bare Ge(100), with buckled dimers (p(2×2)), etch step (*Ge)2(*GeCl)GeCl → (*Ge)2GeCl2 + *Ge (Cl moving from its neighbour; once the site has reacted with 1 Cl2), 1.28 nm² cell | r2SCAN+rVV10 | r(Ge-Cl) at the TS, bond formed: 2.31 Å | r(Ge-Cl) at the TS, bond broken: 2.80 Å | lower limit of the imaginary vibrational frequency at the transition state: 53 cm^-1
Co replacing Si at the coincidence interface between Si-terminated CoSi2(111) and Si-terminated 3C-SiC(111), antisite areal density 1/1.10 nm⁻², 9:13 coincidence-site supercell, twisted by 13.9°, with 1.5% and 1.5% strain on SiC | DFT-PBEsol (remark: not checked against measurements; an idealized interface, with no sites tried inside the SiC) | E_seg at the most stable segregation site, relative to a substitutional site in bulk CoSi2 (negative if bound): -0.18 eV
HfO2 (amorphous), one Ne atom, most stable site in a single supercell, center 2.29 Å from the nearest unperturbed host atom, shortest guest–host distance d(Ne–O) = 2.43 Å | PBE0-D3(BJ) on r2SCAN+rVV10 geometries (remark: not checked against measurements; a learned potential made the glass) | energy of solution from the gas phase (negative if energetically favourable): 0.48 eV
amorphous In-Ga-Zn oxide (In:Ga:Zn = 3:1:2), O atom (bonded to 2 In and 2 Zn; 3.58 Å from the defect) at an O vacancy (charge +2; the missing O was bonded to 1 In, 1 Ga and 2 Zn; nearest metals Zn at 2.3 Å, In at 2.7 Å, Zn at 2.7 Å, Ga at 2.9 Å and Ga at 3.3 Å) | HSE06 on r2SCAN geometries (remark: such values missed their lab check; a learned potential made the glass) | ¹⁷O quadrupole coupling C_Q (eQV_zz/h): -1.94 MHz
the gas-phase dissociative ionization e⁻ + As(SiMe3)Cl2 → As(SiMe3)Cl + Cl⁺ + 2 e⁻ | ωB97M-V//ωB97X-D3(BJ) (remark: not checked against measurements) | 0 K thermochemical threshold energy: 16.24 eV
Hf-doped wurtzite AlN with Hf on 6.25% of cation sites and charge-compensating vacancies on 2.08% of cation sites, (0001)-oriented film at -3% biaxial strain, single Al44Hf3N48 special quasirandom structure, monodomain | DFT-PBEsol (remark: not checked against measurements) | elastic constant C11: 388 GPa | elastic constant C12: 174 GPa | elastic constant C13: 114 GPa | elastic constant C33: 383 GPa | elastic constant C44: 85 GPa
MoP [P-6m2], free-standing 3.02 nm thick (0001) film, 19 atomic layers, both faces P-terminated | DFT-r2SCAN (remark: not checked against measurements) | energy per atom relative to the bulk crystal at 0 K (excess atoms referenced to black phosphorus): 0.081 eV/atom | nominal-area surface energy γ (0 K, excess atoms at the chemical potential of bulk black P): 1.36 J/m2
Mg-doped wurtzite ZnO with Mg on 16.7% of cation sites, no applied stress, one SQS realization with cell contents Zn40Mg8O48 | DFT (LDA) (remark: the same calculation in r2SCAN+rVV10 missed its lab check) | ion-clamped dielectric constant perpendicular to c: 4.42 | optical dielectric constant along the c-axis: 4.51
polar orthorhombic HfO2 whose cation sites are 12.5% Gd and 6.25% Ti, with 3.12% of the O sites vacant to compensate, 0 GPa, one Hf26Gd4Ti2O62 quasirandom supercell, lowest of the unconstrained ferroelectric switching paths found, 32 formula units | HSE06 on r2SCAN+rVV10 geometries (remark: the polar phase is strongly distorted; 4f levels left out) | calculated VBM–CBM gap (at the transition state): 4.6 eV
hydroxylated wurtzite ZnO(0001), with 5.6 bridging OH per nm², surface Zn atom (bonded to 4 O; 1.2 Å below the adsorbate-free surface's top heavy atom; one of 3 alike) beside reacted AlMe2Cl (split into C2H6Al (on O) and Cl (on Zn)), coverage 0.92 per nm² | r2SCAN ΔSCF on r2SCAN+rVV10 geometries (remark: its lab check passed, but had no case like this; the slab has an unscreened polarization field; the slab's own field lowers the top's lines by roughly 0.2 eV against the substrate's; its calibration, in a metal, may not carry over; other products may be lower) | Zn 2p3/2 core-level binding energy (CLBE, from the surface's pre-adsorption vacuum level, aligned to one measured peak): 1024.57 eV
amorphous InGaZnO4 with a low mass density of 5.53 g cm⁻³, O atom (bonded to 4 In; 3.71 Å from the defect) at an O vacancy (charge +2; the missing O was bonded to 2 In and 1 Zn; nearest metals In at 2.2 Å, In at 2.4 Å, Zn at 2.6 Å, Zn at 3.7 Å and Zn at 3.7 Å) | DFT-r2SCAN (remark: not checked against measurements; a learned potential made the glass; without the cell's charged background, about 0.2 eV higher per unit of positive charge; with the core hole its sign may differ) | initial-state chemical shift of the O 1s binding energy from its mean in the defect-free film: 0.15 eV | initial-state oxygen 1s core-electron binding energy minus that of the same atom without the defect: 0.24 eV
diamond (C), hydrogen interstitial, charge state -1 | DFT-PBEsol (remark: from a small supercell, whose images affect the defect strongly) | on-site spring constant k_min of hydrogen in the most compliant direction: 6.5 eV/Å² | on-site force constant of H along the intermediate principal axis: 6.5 eV/Å² | on-site force constant of H along the stiffest direction: 22.2 eV/Å²
MoSi2 [I4/mmm], stacking fault on (110), with a shift of 1/4[1-11], under 3% tensile strain along the plane's normal, counting the work against that constant stress | RPBE on r2SCAN geometries (remark: the same calculation in r2SCAN missed its lab check) | planar fault energy: 362 mJ/m²
gas-phase reaction Zn(OAc)2 → Zn(OAc) + OAc | PBE0-D3(BJ) | initial-state Zn-O bond length for the ligand that is lost: 2.010 Å | cumulative Wiberg-Mayer bond order of the leaving ligand to the remaining fragment: 0.42 | q_Bader(leaving ligand) in the reactant: -0.67 e | ΔE_elec for dissociation into unrelaxed fragments: 435 kJ/mol
4H-SiC [P63mc], Si on C's site, 4H polytype, charge +1, nearly C3v symmetry | PBEsol at r2SCAN's lattice (remark: may depend on the cell's size and k-points) | average distance between the defect Si atom and 4 neighboring Si atoms: 2.181 Å
aqueous Si-N bond rupture in the Si(OSiH3)(NH2)2-NHSiH3 cluster model of Si oxynitride with HF and H3O⁺ as co-reactants, with 3 extra water molecules treated explicitly, 1 mol L⁻¹ preassembled etchant, via an associative pathway | ωB97M-V/SMD//B3LYP-D4 (remark: this method missed its lab check; probably overstates the barrier, as another protonated group would leave first; ωB97M-V's Si-N barriers are far below those from measured etch rates) | ΔG‡(25 °C, largest rise from reactants or any earlier minimum): 20.5 kJ/mol | lg(k/s⁻¹) per bond from Eyring theory at 25 °C and c(preassociated etchant) = 1 mol/L: 9.2
Pd at the coincidence interface of Cu(111) with β-Si3N4(0001), one solute atom per 0.50 nm², matched at 9:1 surface cells, rotated by 0°, Si3N4 strained by -0.3% and -0.3% | DFT-PBEsol (remark: not checked against measurements; an idealized interface, with no sites tried inside the Si3N4) | ΔE_seg for the most stable segregation site, bulk Cu substitutional reference (negative = attractive): -0.11 eV
electron-induced heterolytic cleavage HNC → CN⁻ + H⁺ in the gas phase, parent molecule: hydrogen isocyanide | r2SCAN-D4//ωB97X-D3(BJ) (remark: not checked against measurements) | 0 K thermochemical threshold energy: 14.52 eV
h-BN-like AlN with 16.7% In substitution on the cation sublattice, layers constrained to be planar, film constrained in plane to the (0001) net of the wurtzite phase, equibiaxial strain -2%, alloy modeled by one Al40In8N48 SQS | HSE06 on r2SCAN+rVV10 geometries (remark: not checked against measurements) | energy referenced to the wurtzite film: 654.7 meV per formula unit
polar orthorhombic Hf0.5Zr0.5O2 (space group 29) with cation-site Y at 6.25% and compensating O vacancies on 1.56% of the O sublattice, (111) film with εxx = εyy = -2% in the film plane, one Hf15Zr15Y2O63 SQS supercell, homogeneous reversal, former spacer layers carrying the polarization afterwards and former polar layers acting as spacers | r2SCAN+rVV10 (remark: not checked against measurements) | energy barrier for polarization reversal: 44.6 meV per formula unit | end-point energy difference of the switching path (final minus initial) at fixed dopant arrangement: 19.3 meV per formula unit | Ps = ΔP/2 along the c axis: 52.6 μC/cm2 | Ps (⊥ film plane): 31.3 μC/cm2
I in place of one N atom 4.8 Å below the N-terminated ε-TaN(10-11) surface | rev-vdW-DF2 (remark: this method missed its lab check on pure metals) | substitution energy (I taken from gaseous HI minus ½ H2, N returned to gaseous NH3 minus 3/2 H2): 10.54 eV
h-BN-like GaN with 33.3% In substitution on the cation sublattice, layers constrained to be planar, film constrained in plane to the (0001) net of the wurtzite phase, equibiaxial strain +2%, alloy modeled by one Ga32In16N48 SQS | DFT-PBEsol (remark: not checked against measurements) | energy referenced to the wurtzite film: 409.0 meV per formula unit
wurtzite InN [P63mc], H on N's site, charge +2, no free-carrier scattering, 1e20 defects/cm³ | HSE06 (partly with r2SCAN force constants) + T-matrix and Boltzmann transport (remark: the same calculation in r2SCAN missed its lab check on dopants that give free carriers; the defect's scattering is probably a little low; rough, as an atom is too loosely held to be harmonic) | phonon thermal conductivity normal to the c-axis at room temperature: 42.5 W m⁻¹ K⁻¹ | lattice thermal conductivity along the c axis at room temperature: 43.0 W m⁻¹ K⁻¹
polar orthorhombic ZrO2 (space group 29) with cation-site Gd at 6.25% and compensating O vacancies on 1.56% of the O sublattice, -2% biaxially strained (001) film, disorder represented by a single Zr30Gd2O63 SQS, concerted polarization flip via Pbcm as the oxygens pass between cations from one side of their plane to the other | DFT-r2SCAN (remark: the same calculation in r2SCAN+rVV10 missed its lab check; real films switch at far lower fields) | Ec,int from the path's maximum slope, forward direction: 16.3 MV/cm | Ec,int from the path's maximum slope, backward direction: 14.5 MV/cm
[TeOF(OH)4]⁻(aq), octahedral, S = 0 | B3LYP-D4/C-PCM with no outer waters | harmonic frequency of the highest-energy normal mode: 3747 cm^-1
the gas-phase ligand exchange SiHCl3 + Al(N(CH3)2)3 → SiCl3N(CH3)2 + AlH(N(CH3)2)2 | ωB97X-D3(BJ) | entropy of reaction at 298 K and 1 bar: 25.2 J/(mol K) | ΣZPE(products) − ΣZPE(reactants): -2.5 kJ/mol
Al8Mo3 [C2/m, #12], carbon interstitial, unit cell angle β = 101° | DFT-PBEsol (remark: not checked against measurements) | relative formation energy of C (most stable site = 0) under extreme Al-rich conditions, at which a native defect forms at no energy cost: 0.00 eV | relative formation energy of C (most stable site = 0) under extreme Mo-rich conditions, at which a native defect forms at no energy cost: 0.00 eV | relative formation energy of C (most stable site = 0) at chemical potentials midway between the two limits: 0.00 eV
extra Ca atom in organosilicate glass (SiCOH) with one methyl group to three Si, charge state 0, averaged over the lowest-energy site in each cell | PBEsol on r2SCAN geometries (remark: not checked against measurements; the glass is a bond-switching model) | solution energy relative to bulk Ca: -0.39 eV | insertion energy relative to an isolated Ca atom: -2.49 eV
bare Cu(111) versus amorphous HfO2 with 6.7 OH per nm², initial uptake of HfCl4 after the inhibitor 2,2,6,6-tetramethyl-3,5-heptanedione (enol) (100 Pa; a layer with a one-molecule gap in each cell wherever it stays), precursor at 10 Pa | transition-state theory on rev-vdW-DF2//r2SCAN+rVV10 (no better than guessing on published processes) (remark: this method missed its lab check on sticking probabilities; first steps on ideal surfaces, not a film's selectivity; one patch of a glass that a learned potential made; the limits are for a further step that takes 1 s or no time; this approach missed its lab check on selectivity; uptake on Cu(111) is rough) | log10 uptake-rate ratio, Cu(111) over HfO2, at 150 °C (lower bound): -8.8 | upper bound of log_10(r_Cu(111)/r_HfO2), r = uptake rate, at 150 °C: 0.0
gaseous IrO2F⁻, doublet, anion of: fluorodioxoiridium | ωB97X-D3(BJ) | Ir(center)–O(ligand) distance: 1.725 Å | d(Ir–F): 1.930 Å | bond angle ∠(F–Ir–O): 118 deg | O–Ir–O angle: 124 deg
Cd–I pair (neutral atoms, isolated), lowest-lying state found, central collision (b = 0), energy in the centre-of-mass frame | scalar-relativistic ωB97M-V (remark: not checked against measurements) | r_min(E = 1 eV): 2.134 Å | r_min(E = 3 eV): 2.009 Å | r_min(E = 10 eV): 1.788 Å | r_min(E = 30 eV): 1.533 Å | r_min(E = 100 eV): 1.244 Å | r_min(E = 300 eV): 0.996 Å
reaction AlCpI* → AlI* + (Cp)* on Al-terminated Al3Ta(110) | rev-vdW-DF2 (remark: this method missed its lab check) | ETS − EIS, with the adsorbed reactant as initial state: 0.67 eV